At the r²SCAN+U+rVV10 level, NiIBr [P63mc] shows an energy separation to the next valence band of the same spin of 0.00 eV.